We ran HSE06 on interstitial H in amorphous In-Ga-Zn oxide (In:Ga:Zn = 2:1:3) (162-atom sample no. 2) (remark: a learned potential made the glass; the activation energy is too high, to judge by measurements) and found that its minimax barrier for long-range diffusion starting at the lowest-energy site, charge state +1 is 1.23 eV.

When a free-standing HfO₂ slab (parent phase: polar orthorhombic Pca21, orientation: (010), cation layers: 2) (polar axis c, bare) is calculated with r²SCAN+rVV10 (remark: not checked against measurements), the avg. cation Bader charge, cation layer no. 1 from surface, avg. of both faces is 2.55 e.

When polar orthorhombic (Pca21) Hf₀.₅Zr₀.₅O₂ ((011) film at +1% biaxial strain, one quasi-random Hf16Zr16O64 cell) is calculated with LDA (remark: not checked against measurements), the cell length a is 5.250 Å, the b-axis lattice parameter is 4.997 Å and the lattice constant c is 5.021 Å.

We ran PBE0-D3(BJ) on gaseous [ZnH(NEtMe)]2 and found that its Zn-H internuclear separation (center-ligand) is 1.538 Å, its Zn-N internuclear separation (center-ligand) is 2.030 Å, its IAO charge on the central Zn is 1.21 e, its Bader charge of the central Zn atom is 0.93 e and its spacing between the two central atoms is 2.868 Å.

We ran r²SCAN-D4//ωB97M-V on the gas-phase reaction Mo(NtBu)2(OtBu)2 → Mo(NtBu)2(OH)(OtBu) + Me2C=CH2 (remark: not checked against measurements) and found that its Δ‡H at 298 K (one step) is 200.9 kJ/mol.

When few-layer WSe₂ with 4 layers stacked as AbA–CaC–AbA–BcB (sites lettered from the bottom, anions in capitals) is calculated with HSE06 on r²SCAN+rVV10 geometries (remark: not checked against measurements), the average electrostatic potential at the atoms of layer 2 relative to those of layer 1 (layers numbered from the bottom) is 50.6 mV, the average electrostatic potential at the atoms of layer 3 relative to those of layer 2 (layers numbered from the bottom) is -44.3 mV and the average electrostatic potential at the atoms of layer 4 relative to those of layer 3 (layers numbered from the bottom) is -51.6 mV.

We ran PBEsol + Boltzmann transport with a constant relaxation time on rock-salt YTe (Fm-3m) (r2SCAN structure) (remark: the same calculation in r2SCAN missed its lab check on Hall coefficients for a constant mean free path; without dispersion, so weakly bound layers or chains may lie too far apart; the lattice has imaginary phonons at 295 K in one or more functionals) and found that its normal Hall coefficient at 295 K (low field, negative for n-type conduction) is -2.79 ×10⁻¹⁰ m³/C.

We ran HSE06 on Au on Ge's site in diamond-cubic Ge (Fd-3m) (remark: a charge may not be stable; a further charge may be stable; this method missed its lab check) and found that its highest thermodynamically stable charge state is 1 e.

We ran LAK ΔSCF on r²SCAN geometries on a Ga atom (with a share of the trapped electrons; neighbours O at 1.95, 1.95, 2.04 and 2.05 Å; nearest metal Ga at 2.42 Å; 2.61 Å from the defect) at interstitial H (charge -1; as a hydroxyl; nearest metals Ga at 2.6 Å, Ga at 2.6 Å, Ga at 2.8 Å, Ga at 2.9 Å and Ga at 3.1 Å) in amorphous-phase Ga₂O₃ (remark: not checked against measurements; a learned potential made the glass; metals trap two of the electrons, and in HSE06 such forms are almost never as stable as charge +1; includes a lasting rearrangement of the glass; without the cell's charged background, about 0.2 eV higher per unit of positive charge) and found that its core-electron binding energy shift ΔCEBE of Ga 2p from the Ga mean in the defect-free film is -0.73 eV.

We ran PBEsol + Landauer transport on Al substituting for Sc at the Σ3 (112)[1-10] symmetric tilt grain boundary in L12 Al3Sc (1.22 solute atoms per nm²) (remark: the same calculation in r2SCAN missed its lab check on pure metals' clean boundaries; may not be converged) and found that its ΔγGB (specific resistance change from the clean GB) is 0.050 fΩ m², its area-normalized resistance is 1.78 fΩ m², its average probability of electron reflection is 50.2 % and its G/A (Landauer) is 0.2812 ×10¹⁵ S/m².

We ran rev-vdW-DF2 on Ni(NO) adsorbed on the Al/Ni termination of NiAl(110) and found that its sum of net atomic Bader charges over the adsorbate is -0.29 e, its adsorbate-induced work function change, one adsorbate per 0.94 nm² is -0.04 eV and its highest-frequency harmonic mode of the adsorbate is 1813 cm-1.

When the third transition state in the aqueous cleavage of the Si-O bond of Si(OH)3-OGe(OH)3 (a cluster model of SiGe's oxide) by water (helped by H3PO4) (3 further explicit waters, etchant at 1 mol/L, associative path; at this point: H transfer) is calculated with B3LYP-D4/C-PCM, the Si–O_LG distance (LG: leaving group) is 1.868 Å and the imaginary frequency magnitude is 617 cm-1.

We ran transition-state theory on ωB97M-V//PBE0-D3(BJ) on the gas-phase reaction Nb(NtBu)H(NEt2)2 → Nb(NtBu)(NEt2) + HNEt2 (remark: not checked against measurements; the saddle lies below the separated products; a ground state's spin is unsure; the products need a change of spin) and found that its log10 of the high-pressure-limit rate constant in s⁻¹ at 200 °C is -13.4, its log10 of the high-pressure-limit rate constant in s⁻¹ at 300 °C is -7.4 and its log10 of the high-pressure-limit rate constant in s⁻¹ at 400 °C is -3.9.

When the reaction RuO(Cp)* → RuO* + (Cp)* on Ru(10-11) is calculated with optB88-vdW//rev-vdW-DF2 (remark: this method puts whole depositions too far uphill), the ΔEr (each adsorbed species calculated separately) is -0.28 eV.

When the reaction MoO(OH)* + H* → MoO* + H2O* on Si-terminated Mo3Si(110) is calculated with harmonic transition-state theory on rev-vdW-DF2 (remark: this method missed its lab check on barriers; the saddle is only one stage's, and another may be higher; DFT didn't follow the whole path), the log₁₀(k1/s⁻¹), forward step, per site with θ = 1 for each adsorbed reactant, T = 200 °C is 2.3, the log₁₀(k1/s⁻¹), forward step, per site with θ = 1 for each adsorbed reactant, T = 300 °C is 4.3, the log₁₀(k1/s⁻¹), forward step, per site with θ = 1 for each adsorbed reactant, T = 400 °C is 5.7 and the log10(k_rev/s⁻¹) at 300 °C, per site at unit coverages is 10.7.

We ran PBE0-D3(BJ)//ωB97X-D3(BJ) on the TaF₂(OH) + F⁻ channel of DEA to gaseous TaF₃(OH) (remark: not checked against measurements) and found that its thermodynamic energy threshold E_thr at 0 K is 2.53 eV.